First-principles data

Compound & Symmetry & Theory & Remark & Result \\
\hline
Ag2HgSnSe2S2 & Fmm2 & HSE06 + SOC & - & intrinsic Seebeck coefficient along the c axis at 300 K -795 μV K⁻¹; intrinsic Seebeck coefficient along the c axis at 600 K -408 μV K⁻¹; intrinsic Seebeck coefficient along the c axis at 900 K -276 μV K⁻¹ \\
tetragonal Al3AgAs2Te2 & P-4m2 & r2SCAN + SOC & The undoped crystal's own electrons and holes change the coefficient by 10 μV/K or more up to 10¹⁸ per cm³ at 900 K, and the second set's often at heavier doping and lower temperature too. Those values hang on the gap, and on giving electrons and holes the same relaxation time. r2SCAN usually makes a gap too narrow. HSE06 gives these bands a gap of 1.46 eV & intrinsic Seebeck coefficient along the c axis at 600 K 236 μV K⁻¹ \\
rhombohedral Ga7Cs & R-3m & HSE06 + SOC & - & intrinsic Seebeck coefficient at 300 K -35 μV K⁻¹ \\
InGa5As4 & R3m & HSE06 + SOC & - & a-axis Seebeck coefficient αa (undoped, T = 900 K) -4 μV K⁻¹ \\
monoclinic SnAgLaTe3 & P21/m & r2SCAN + SOC & The undoped crystal's own electrons and holes change the coefficient by 10 μV/K or more up to 10¹⁸ per cm³ at 900 K, and the second set's often at heavier doping and lower temperature too. Those values hang on the gap, and on giving electrons and holes the same relaxation time. r2SCAN usually makes a gap too narrow. HSE06 gives these bands a gap of 1.11 eV & intrinsic thermopower along the third most conductive direction at 900 K 59 μV K⁻¹ \\
GeAs4Se7 & P-3m1 & HSE06 + SOC & - & intrinsic Seebeck coefficient along the c axis at 600 K 600 μV K⁻¹; intrinsic Seebeck coefficient along the c axis at 900 K 334 μV K⁻¹ \\
monoclinic Ba3Ge2N2 & P21/m & r2SCAN + SOC & The undoped crystal's own electrons and holes change the coefficient by 10 μV/K or more up to 10²¹ per cm³ at 300 K, up to 10²¹ at 600 K and up to 10²¹ at 900 K, and the second set's often at heavier doping and lower temperature too. Those values, of which some even have their sign reversed, hang on the overlap, and on giving electrons and holes the same relaxation time. r2SCAN can close a real gap. HSE06 gives these bands no gap & intrinsic thermopower along the third most conductive direction at 300 K -3 μV K⁻¹; intrinsic thermopower along the third most conductive direction at 600 K -6 μV K⁻¹; intrinsic thermopower along the third most conductive direction at 900 K -11 μV K⁻¹ \\
rhombohedral Bi4Te3S3 & R3m & r2SCAN + SOC & The undoped crystal's own electrons and holes change the coefficient by 10 μV/K or more up to 10¹⁹ per cm³ at 300 K, up to 10²⁰ at 600 K and up to 10²⁰ at 900 K, and the second set's often at heavier doping and lower temperature too. Those values, of which some even have their sign reversed, hang on the gap, and on giving electrons and holes the same relaxation time. r2SCAN usually makes a gap too narrow. HSE06 gives these bands a gap of 0.03 eV & intrinsic Seebeck coefficient at 600 K 10 μV K⁻¹; intrinsic Seebeck coefficient at 900 K -5 μV K⁻¹ \\
FeAs4 & C2/m & HSE06 + SOC & - & S (undoped, highest-σ direction, 300 K) 232 μV K⁻¹; S (undoped, highest-σ direction, 600 K) 61 μV K⁻¹; S (undoped, highest-σ direction, 900 K) 19 μV K⁻¹; Seebeck coefficient S of the undoped material at 300 K along the axis of second-highest conductivity -548 μV K⁻¹; Seebeck coefficient S of the undoped material at 600 K along the axis of second-highest conductivity -518 μV K⁻¹; Seebeck coefficient S of the undoped material at 900 K along the axis of second-highest conductivity -326 μV K⁻¹ \\
hexagonal Al2AuCuO4 & P-6m2 & r2SCAN + SOC & The undoped crystal's own electrons and holes change the coefficient by 10 μV/K or more up to 10¹⁸ per cm³ at 900 K, and the second set's often at heavier doping and lower temperature too. Those values hang on the gap, and on giving electrons and holes the same relaxation time. r2SCAN usually makes a gap too narrow. HSE06 gives these bands a gap of 2.11 eV & a-axis Seebeck coefficient αa (undoped, T = 600 K) 652 μV K⁻¹; intrinsic Seebeck coefficient along the c axis at 600 K -1145 μV K⁻¹ \\
tetragonal Ca2SrSbN & P4/mmm & HSE06 + SOC & - & a-axis Seebeck coefficient αa (undoped, T = 600 K) 6 μV K⁻¹ \\
rhombohedral Ag4SrSb2 & R-3m & HSE06 + SOC & - & a-axis Seebeck coefficient αa (undoped, T = 300 K) -2 μV K⁻¹ \\
hexagonal MoWS4 & P-6m2 & HSE06 + SOC & - & intrinsic Seebeck coefficient at 600 K -92 μV K⁻¹; intrinsic Seebeck coefficient at 900 K -67 μV K⁻¹ \\
BaAl2Si2 & Cmcm & r2SCAN + SOC & The undoped crystal's own electrons and holes change the coefficient by 10 μV/K or more up to 10²¹ per cm³ at 300 K, up to 10²¹ at 600 K and up to 10²¹ at 900 K, and the second set's often at heavier doping and lower temperature too. Those values, of which some even have their sign reversed, hang on the overlap, and on giving electrons and holes the same relaxation time. r2SCAN can close a real gap & thermopower S (undoped, b direction, 300 K) 8 μV K⁻¹; thermopower S (undoped, b direction, 600 K) 17 μV K⁻¹ \\
Bi4SiSe7 & P-3m1 & HSE06 + SOC & - & intrinsic Seebeck coefficient along the c axis at 300 K -4 μV K⁻¹ \\
monoclinic Sn2Hg2Sr & C2/m & r2SCAN + SOC & The undoped crystal's own electrons and holes change the coefficient by 10 μV/K or more up to 10²¹ per cm³ at 300 K, up to 10²¹ at 600 K and up to 10²¹ at 900 K, and the second set's often at heavier doping and lower temperature too. Those values, of which some even have their sign reversed, hang on the overlap, and on giving electrons and holes the same relaxation time. r2SCAN can close a real gap & intrinsic thermopower along the third most conductive direction at 300 K 0 μV K⁻¹; intrinsic thermopower along the third most conductive direction at 600 K -3 μV K⁻¹; intrinsic thermopower along the third most conductive direction at 900 K -3 μV K⁻¹ \\
Ba3SrGe2 & Ibam & r2SCAN + SOC & The undoped crystal's own electrons and holes change the coefficient by 10 μV/K or more up to 10¹⁹ per cm³ at 300 K, up to 10¹⁹ at 600 K and up to 10²⁰ at 900 K, and the second set's often at heavier doping and lower temperature too. Those values, of which some even have their sign reversed, hang on the gap, and on giving electrons and holes the same relaxation time. r2SCAN usually makes a gap too narrow. HSE06 gives these bands a gap of 0.24 eV & a-axis Seebeck coefficient αa (undoped, T = 900 K) -16 μV K⁻¹ \\
trigonal Mo3WSe4S4 & P3m1 & r2SCAN + SOC & The undoped crystal's own electrons and holes change the coefficient by 10 μV/K or more up to 10¹⁸ per cm³ at 600 K and up to 10¹⁹ at 900 K, and the second set's often at heavier doping and lower temperature too. Those values hang on the gap, and on giving electrons and holes the same relaxation time. r2SCAN usually makes a gap too narrow. HSE06 gives these bands a gap of 0.90 eV & intrinsic Seebeck coefficient along the c axis at 300 K 1131 μV K⁻¹; intrinsic Seebeck coefficient along the c axis at 600 K 725 μV K⁻¹; intrinsic Seebeck coefficient along the c axis at 900 K 532 μV K⁻¹ \\